DFT results

Calculations on Sc11Rh4Al9 [Cmmm] with r²SCAN yield a field gradient Vzz (Rh) of 12.9 ×10²¹ V/m² and a field gradient's asymmetry (Rh) of 0.78.
Calculations on Tl3MgCd2F9 [P-3m1] with r²SCAN shifted to the HSE06 gap yield an onset of direct absorption at 1 per μm of 5.28 eV, a calculated onset above band gap of 0.05 eV, an onset of direct absorption at 10 per μm of 5.41 eV, a direct absorption at 589 nm of 0.00 per μm and an efficiency of an ideal solar cell 0.5 μm thick by direct absorption of 0.0 %.
With r²SCAN+rVV10, we obtain for Au2SnBi [Pmmn] a states at the Fermi level of 0.37 per eV per atom.
With r²SCAN, we obtain for Y4IrIn3 [P4/mmm] a states at Fermi level with spin-orbit coupling of 0.48 per eV per atom.
With HSE06, we obtain for Li2B4O7 [I41cd] a calculated band gap of 7.76 eV. Experimentally, it has an optical gap of 7.3 eV (absorption edge).
With r²SCAN+rVV10, we obtain for C5H8CuO5 [P21/c] a mean Bader basin volume (Cu) of 10.2 Å³, a mean Bader basin volume (H) of 5.2 Å³, a mean Bader basin volume (C) of 7.0 Å³ and a mean Bader basin volume (O) of 15.0 Å³.
With r²SCAN, we obtain for CaLaIn4 [F-43m] a wavelength (dip in reflectance) of 540 nm and a reflectance (dip in reflectance) of 55 %.
With r²SCAN, we obtain for LiVO2Cl2 [P21] a volume of 16.3 Å³ per atom.